DFT results

Q: What does r²SCAN+rVV10 give for a shorted capacitor of wurtzite Al0.67Sc0.33N (0001) on Pt(111) and under Au(111) (8 cation planes thick, ordered alloy with zigzag chains of the rarer cation, fcc Pt and fcc Au strained to fit the film, abrupt single-domain model, polarized away from the top interface, planes counted from the interface that the polarization points away from) (remark: not checked against measurements)?
A: The LDOS at EF (cation plane 1) is 0.0095 per eV per cation, the LDOS at EF (cation plane 2) is 0.0058 per eV per cation, the LDOS at EF (cation plane 3) is 0.00068 per eV per cation, the LDOS at EF (cation plane 4) is 0.00021 per eV per cation, the LDOS at EF (cation plane 5) is 0.00048 per eV per cation and the LDOS at EF (cation plane 6) is 0.0011 per eV per cation.